{"formula": "glassy InGaZnO4", "case": "Ga atom (bonded to 4 O; 3.16 Å from the defect) at an O vacancy holding one H (charge +1; as H on metal; the missing O was bonded to 3 In and 1 Ga; nearest metals In at 1.9 Å, In at 2.1 Å, Ga at 2.4 Å, In at 2.4 Å and Ga at 3.3 Å)", "xc": "LAK on r²SCAN geometries", "remark": "such values missed their lab check; a learned potential made the glass; includes a lasting rearrangement of the glass; the sign means little, as η is near 1", "C_Q (e²qQ/h) of ⁷¹Ga [MHz]": 22.2}